We ran r²SCAN on an added Os atom in NiSi2 (space group Fm-3m) (having taken the site of one Ni, which it pushed off) and found that its QTAIM atomic charge q(Os) is -1.88 e, its μ(Os) is 0 μB, its defect relaxation volume is 11.0 Å3, its nearest Os–Si separation is 2.42 Å and its nearest Os–Ni separation is 2.78 Å.